DFT results

| compound | case | method | remark | solution energy (taking up bixbyite Lu2O3 and giving off monoclinic HfO2) [eV per Lu] |
|---|---|---|---|---|
| m-Hf0.5Zr0.5O2 (001) slab in vacuum (P21/c, 6 cation layers) | Hf and Zr in alternate planes, 2×1 cell, bare, doped with 2 Lu for Hf and 1 O vacancy per 53 Å² cell, dopants in the middle layers | LDA on r²SCAN+rVV10 geometries | not checked against measurements | 0.489 |